## 1T-Ta$_2$CS$_2$ (P$\bar{3}$m1, #164)
DFT (r2SCAN) results
energy width ΔE of the transparent range above the lowest plasmon resonance: 0.00 eV
bandwidth of hyperbolic dispersion: 1.14 eV
chroma: 10
CIELAB lightness: 59
a*: -2
CIE b*: -9

## Sr$_2$Bi$_2$IBr (P4/nmm, #129)
DFT (r2SCAN) results
energy width ΔE of the transparent range above the lowest plasmon resonance: 0.00 eV
bandwidth of hyperbolic dispersion: 2.18 eV
chroma: 51
CIELAB lightness: 82
a*: -5
CIE b*: 51

## LiPbSb$_2$ (P4/mmm, #123)
r2SCAN+rVV10 results
energy width ΔE of the transparent range above the lowest plasmon resonance: 0.00 eV
bandwidth of hyperbolic dispersion: 0.55 eV
chroma: 4
CIELAB lightness: 94
a*: -3
CIE b*: -2

## RbSc4Se5 (R3m)
r2SCAN+rVV10 results
energy width ΔE of the transparent range above the lowest plasmon resonance: 0.00 eV
bandwidth of hyperbolic dispersion: 0.12 eV
chroma: 20
CIELAB lightness: 39
a*: 6
CIE b*: -19